When La₄SbTe₇ (space group P4̄m2, #115) is calculated with r2SCAN+rVV10, the electron occupation of the 5d subshell per lanthanum atom is 2.0, the electron occupation of the 4f subshell per lanthanum atom is 0.2, the La 4f-band center vs. EF (occupied states) is -1.91 eV, the electron occupation of the 5s subshell per antimony atom is 1.7, the Sb 5s-band center vs. EF (occupied states) is -9.05 eV and the electron occupation of the 5p subshell per antimony atom is 3.3.
When SmRuGe (space group P4/nmm, #129) is calculated with DFT-r2SCAN, the electron occupation of the 5d subshell per samarium atom is 2.1, the Sm 5d-band center vs. EF (occupied states) is -2.17 eV, the electron occupation of the 4d subshell per ruthenium atom is 7.4, the Ru 4d-band center vs. EF (occupied states) is -2.28 eV, the electron occupation of the 4s subshell per germanium atom is 1.3 and the Ge 4s-band center vs. EF (occupied states) is -9.11 eV.